Computed values

At the r2SCAN meta-GGA level, HfSc5C4 (C2/m) shows a states at the Fermi level per eV per atom of its element (Sc 3d) of 0.22, a states at the Fermi level per eV per atom of its element (Hf 5d) of 0.25 and a states at the Fermi level per eV per atom of its element (C 2p) of 0.075.
According to r²SCAN+rVV10, GaSc6Te5 (C2/m) has a states at the Fermi level per eV per atom of its element (Sc 3d) of 0.97, a states at the Fermi level per eV per atom of its element (Ga 4s) of 0.004, a states at the Fermi level per eV per atom of its element (Ga 4p) of 0.085, a states at the Fermi level per eV per atom of its element (Te 5s) of 0.004 and a states at the Fermi level per eV per atom of its element (Te 5p) of 0.059.